Formula, Case, Functional, Remark, "Surface segregation energy from a substitutional site in bulk Ru, solute left at its as-cleaved site (negative if bound) [eV]"
Si segregated at the Σ7 (21-30)[0001] symmetric tilt grain boundary in hcp Ru, one solute atom per 0.61 nm², DFT (r2SCAN), not checked against measurements; the host has moments that may be an artifact, -1.61